HSE06+D3(BJ) gives Sc2SiGeSe6 (space group R3) (-4.5% biaxial strain in the (0001) plane) a theoretical VBM–CBM gap of 1.31 eV.

LDA predicts that AgAu2Al (space group Cm) (lattice parameters set to MgAu2Al values) has an average DOS within approximately ±0.2 eV of the Fermi level of 0.307 states/eV per atom and a mean carrier speed at the Fermi energy of 9.635 10⁵ m/s.